First-principles data

Within HSE06 on r²SCAN geometries, an In atom (bonded to 6 O; 3.71 Å from the defect) at interstitial H (charge -1; as H on metal; nearest metals Zn at 1.7 Å, In at 1.8 Å, Zn at 2.8 Å, In at 2.8 Å and Ga at 2.9 Å) in amorphous InGaZnO4 (a-InGaZnO4) (remark: such values missed their lab check, which had only other elements; a learned potential made the glass; usually not the lowest form at this charge) is found to have a QCC C_Q for In-115 of -337 MHz.